Computed values

* Al4Ni2IrRu [Pmm2]: PET-OMat-S (machine-learned potential) (remark: without LO-TO splitting) ω_max(Γ) 372 cm^-1
* K2CsF3 [P-3m1]: PET-MAD-S 1.6+D3(BJ) (machine-learned potential) (remark: without LO-TO splitting) ω_max(Γ) 281 cm^-1
* alpha-Ti3Au [Pm-3m]: PBEsol (remark: without LO-TO splitting) ω_max(Γ) 268 cm^-1
* ZrPo [P6_3/mmc]: PET-MAD-S 1.6 (machine-learned potential) (remark: without LO-TO splitting) ω_max(Γ) 168 cm^-1
* Cd2Mg2CsAs3 [Pmmm]: SevenNet-l3i5 (machine-learned potential) (remark: without LO-TO splitting) ω_max(Γ) 229 cm^-1
* ZrNb5Ir2 [P-4m2]: SevenNet-l3i5 (machine-learned potential) (remark: without LO-TO splitting) ω_max(Γ) 250 cm^-1
* Al3YO6 [R-3]: PBEsol (remark: without LO-TO splitting) ω_max(Γ) 702 cm^-1
* NbCu2Al [P4/mmm]: HSE06 (remark: without LO-TO splitting) ω_max(Γ) 282 cm^-1
* C10H4Br2N4S4 [P2_1/c], at 3 GPa: rVV10 (remark: without LO-TO splitting) ω_max(Γ) 3184 cm^-1
* Sc4AgNi2Cd [R-3m]: PET-OMat-S (machine-learned potential) (remark: without LO-TO splitting) ω_max(Γ) 222 cm^-1
* C8H9N3O2Se2 [P-1]: rVV10 (remark: without LO-TO splitting) ω_max(Γ) 3132 cm^-1
* Sn4InAu2 [R-3m]: PET-OMAD-S (machine-learned potential) (remark: without LO-TO splitting) ω_max(Γ) 139 cm^-1
* In3CuAs2S2 [P-4m2]: BEEF-vdW (remark: without LO-TO splitting) ω_max(Γ) 273 cm^-1
* InScO3 [P6_3/mmc]: PBEsol (remark: without LO-TO splitting) ω_max(Γ) 634 cm^-1
* NiSrSe3 [P6_3mc]: PET-MAD-S 1.6 (machine-learned potential) (remark: without LO-TO splitting) ω_max(Γ) 283 cm^-1
* Co2Sb3 [R-3c]: PBEsol (remark: without LO-TO splitting) ω_max(Γ) 258 cm^-1